Computed values

At the MACE-MPA-0 (machine-learned potential) level, Ge substituting for Sb (Ge_Sb) in SnNiRhLaSb in Cmme, No. 67 (substitution level 1/6) shows a substitutional energy of 0.05 eV.
At the r2SCAN meta-GGA level, Ga substituting for Al (Ga_Al) (next to 10 Al and 3 Co) in Al5Co2 in P63/mmc, No. 194 (substitution level 1/20) shows a density of states N(E) averaged over approximately EF ± 0.4 eV of 0.254 states/eV per atom.
According to r2SCAN meta-GGA, BaPdP in P-6m2 has a cell parameter a of 4.206 angstrom and a c lattice constant of 4.782 angstrom.
At the HSE06 hybrid DFT level, a (010) slab of BiBa2SbO6 in C2/m, No. 12 (thickness t = 6.0 Å) shows a ⟨dNN⟩ of 2.105 angstrom, a geometric slab thickness excluding atomic radii of 4.765 angstrom and a shortest interatomic contact of 1.889 angstrom.
At the MACE-MPA-0 (machine-learned potential) level, Pt substituting for Al (Pt_Al) in B2 AlPd (substitution level 1/16) shows a substitutional energy of 0.47 eV.
At the MACE-MPA-0 (machine-learned potential) level, a neutral Al-on-Bi antisite in Hf3Zr3AlBi2 in P-62m (27-atom cell, from the pure elements) shows a defect formation enthalpy ΔHf of 0.13 eV.
According to optB86b-vdW, a (110) slab of AlFe2Si in P4/mmm, No. 123 (thickness t = 15.7 Å) has a density of states N(E) averaged over approximately EF ± 0.2 eV of 0.825 states/eV per atom, a spin polarisation in the vicinity of the Fermi level of -30.98 % and a maximum local spin moment of 1.529 μB.
According to DFT (PBEsol), PtCaSi in P21/c, No. 14 has a cell volume per atom of 19.2 A^3/atom.
At the PET-OMat-S (machine-learned potential) level, Ir5V2Nb in Amm2, No. 38 shows a cell volume per atom of 14.6 A^3/atom.
According to HSE06 hybrid DFT, a (010) slab of NbTi3 in Amm2, No. 38 (thickness t = 9.5 Å) has a workfunction of 3.24 eV.
According to HSE06 hybrid DFT, the (100) surface of matlockite-type BaFCl in P4/nmm (10.9 Å film) has a theoretical minimum direct energy gap of 6.008 eV.
At the HSEsol level, a free-standing 2D crystal of AcFBrI in R3m, No. 160 (number of layers: 2) shows a theoretical minimum direct energy gap of 4.432 eV and a harmonic mean of the directional hole effective masses of 0.684 m0.